LaN₅Y₄ [No. 166] was studied in DFT (LDA), where its formation enthalpy equals -1.92 eV per atom.

Within PBE+D3(BJ), Ga2STe2 [R3m] is found to have a formation enthalpy of -0.31 eV per atom.

Within PBE+D3(BJ), S₃Se₃Sn₂Ti [No. 156] is found to have a formation enthalpy of -0.69 eV per atom.

Within SevenNet-0+D3(BJ) (machine-learned potential), ordered In₀.₅Ga₀.₅P [No. 8] is found to have a formation enthalpy of -0.26 eV per atom.